Q: What does r²SCAN give for a Br_{S} center (site 1 of 3) in Ag3AsS4 (No. 31) (1 in 16)?
A: The theoretical energy of the lowest unoccupied state relative to the highest occupied state is 0.194 eV.

Task: estimate the HSE06 result for a neutral In_{i} center in Mo3InS3 (molybdenum indium sulfide) (No. 176) (28-atom cell).
Answer: theoretical energy of the lowest unoccupied state relative to the highest occupied state 0.000 eV

Task: estimate the HSE06 result for a neutral V_{Cl} center (next to 1 Yb) in Cs2YbCl4 (cesium ytterbium chloride) (No. 139) (35-atom cell) (remark: 4f levels left out; 4f moments left out).
Answer: theoretical energy of the lowest unoccupied state relative to the highest occupied state 0.885 eV, total spin moment per cell 1 μB and highest spin magnetic moment among all atomic sites 0.086 μB

Task: estimate the LAK result for a neutral Sn_{Se} center in rock-salt SnSe (No. 225) (32-atom cell).
Answer: theoretical energy of the lowest unoccupied state relative to the highest occupied state 0.000 eV

Q: What does HSE06 give for a Si_{As} center (site 3 of 3) in In8As7Sb (No. 146) (1 in 14)?
A: The theoretical energy of the lowest unoccupied state relative to the highest occupied state is 0.000 eV.

Q: What does WC give for Mn substituting for Zn in chalcopyrite ZnSnAs2 (I-42d) (1 in 8)?
A: The theoretical energy of the lowest unoccupied state relative to the highest occupied state is 0.000 eV.

Q: What does HSE06 give for a Ge_{Ga} center in CuCd2GaS4 (copper cadmium gallium sulfide) (No. 8) (1 in 4) (remark: doubtful: a missing or small moment may come from starting with too little spin, or none)?
A: The theoretical energy of the lowest unoccupied state relative to the highest occupied state is 0.000 eV, the total spin moment per cell is 0.000 μB and the highest spin magnetic moment among all atomic sites is 0.000 μB.

Q: What does HSE06 give for a Fe_{Ga} center (site 1 of 4) in In2Ga4As5Sb (No. 6) (1 in 8) (remark: doubtful: the moment doesn't fit the electron count, so bands are partly filled on this k-mesh)?
A: The theoretical energy of the lowest unoccupied state relative to the highest occupied state is 0.000 eV, the total spin moment per cell is 4 μB and the highest spin magnetic moment among all atomic sites is 3.492 μB.

Q: What does HSE06 give for a Se_{P} center (site 3 of 3) in In2NP (No. 8) (1 in 9)?
A: The theoretical energy of the lowest unoccupied state relative to the highest occupied state is 0.000 eV.

Task: estimate the revM11 result for vanadium on the scandium site (site 3 of 3) in monoclinic Sc2O3 (1 in 12).
Answer: theoretical energy of the lowest unoccupied state relative to the highest occupied state 9.954 eV, total spin moment per cell 2 μB and highest spin magnetic moment among all atomic sites 1.867 μB

Task: estimate the r2SCAN+rVV10 result for a neutral Cd_{K} center (6-fold site) in K2Cd3SnP4 (potassium cadmium tin phosphide) (No. 1) (30-atom cell).
Answer: theoretical energy of the lowest unoccupied state relative to the highest occupied state 0.000 eV

Q: What does rSCAN give for a neutral Al_{P} center in GaAlPAs (No. 156) (36-atom cell) (remark: doubtful: the moment doesn't fit the electron count, so bands are partly filled on this k-mesh)?
A: The theoretical energy of the lowest unoccupied state relative to the highest occupied state is 0.000 eV.